1. O-site vacancy in amorphous quaternary In–Ga–Zn–O, In:Ga:Zn = 1:1:2, number of atoms: 162, sample index: 8: HSE06 + transition-state theory with r2SCAN prefactors (remark: a learned potential made the glass; not checked against measurements; corrected for the glass's own relaxation) activation energy of the defect's diffusivity (charge +2, 100 to 400 °C) 0.99 eV, log10 of the diffusivity's Arrhenius prefactor in cm²/s (charge +2, 100 to 400 °C) -2.3